Calculated properties

At the r²SCAN level, GdCu2Zn3 in P6/mmm shows a computed bandgap of 0.0 eV.

At the HSE06 level, hexagonal SrAs in P-62m shows a computed bandgap of 0.7 eV.

At the HSE06 level, Na3CeBr6 in R3 shows a computed bandgap of 4.8 eV.

According to HSE06, orthorhombic C5H5BrClN in Pca21 has a computed bandgap of 4.1 eV.

At the HSE06 level, orthorhombic K3Li2F6 in Fmmm shows a computed bandgap of 0.0 eV.

According to HSE06, K4IrO6 in R-3c has a computed bandgap of 1.4 eV.

At the HSE06 level, RbH2AsO4 in Fdd2 shows a computed bandgap of 6.0 eV.

According to r²SCAN, rhombohedral CaRhPd2Ga4 in R-3m has a computed bandgap of 0.0 eV.

According to HSE06, monoclinic Na3NbF7 in Cm has a computed bandgap of 2.2 eV.

At the HSE06 level, monoclinic AgPd2F5 in C2/m shows a computed bandgap of 2.4 eV.

According to HSE06, trigonal GdSiI in P-3m1 has a computed bandgap of 0.0 eV.

At the HSE06 level, monoclinic FrH4I3 in C2/m shows a computed bandgap of 2.4 eV.

According to HSE06, Rh2CoSb in I4/mmm has a computed bandgap of 0.0 eV.

According to HSE06, monoclinic HoWO4Cl in C2/m (remark: 4f levels left out) has a computed bandgap of 4.5 eV.

According to GW (G₀W₀@r2SCAN), MnInAlF6 in P312 has a computed bandgap of 6.7 eV.

According to HSE06, orthorhombic AgAu3Sn in Cmcm has a computed bandgap of 0.0 eV.